First-principles data

Formula & Symmetry & Case & Theory & Remark & Result \\
\hline
La2Te2S & R-3m & - & DFT-LDA & - & orientationally averaged effective hole mass (harmonic average) 1.300 m_0 \\
Cs$_2$TlAlCl$_6$ & Fm$\bar{3}$m, cubic & -1.5% biaxial strain in the (111) plane & GGA-PBEsol & - & orientationally averaged effective hole mass (harmonic average) 1.158 m_0; strain-induced change in total energy 0.939 meV/atom; mean in-plane normal stress in the tension-positive convention -0.285 GPa \\
C$_6$H$_3$F$_3$ & C2/c, monoclinic & - & rVV10 & doubtful & orientationally averaged effective hole mass (harmonic average) 4.935 m_0 \\
La$_2$TaNbO$_8$ & C2, monoclinic & +1.6% biaxial strain in the (100) plane, other dimensions held & SCAN & doubtful & orientationally averaged effective hole mass (harmonic average) 1.775 m_0 \\
Ag$_2$Al$_2$SeS$_3$ & C2, monoclinic & - & HSEsol & doubtful & orientationally averaged effective hole mass (harmonic average) 0.667 m_0 \\
Mg$_2$Zn$_5$O$_7$ & Imm2, orthorhombic & Imm2 order with 29% unlike pairs & r²SCAN & - & orientationally averaged effective hole mass (harmonic average) 0.787 m_0 \\
SnPtS$_4$ & Imma, orthorhombic & on the lattice of SnPtSe4 & r²SCAN & - & orientationally averaged effective hole mass (harmonic average) 0.928 m_0 \\
ZrO2 & Pnma & - & GGA-PBEsol & doubtful & orientationally averaged effective hole mass (harmonic average) 1.228 m_0 \\
β-PbO & Pbcm, orthorhombic & - & DFT-LDA & doubtful & orientationally averaged effective hole mass (harmonic average) 2.448 m_0 \\
C$_4$H$_9$NO$_4$Se & Pc, monoclinic & - & r2SCAN+D3(BJ) & - & orientationally averaged effective hole mass (harmonic average) 2.262 m_0 \\
Sn$_3$HfO$_8$ & C222, orthorhombic & - & vdW-DF2 & doubtful & orientationally averaged effective hole mass (harmonic average) 4.308 m_0 \\
C3H12TlN & R3m & under an applied pressure of 3 GPa & SCAN+rVV10 & doubtful & orientationally averaged effective hole mass (harmonic average) 0.918 m_0 \\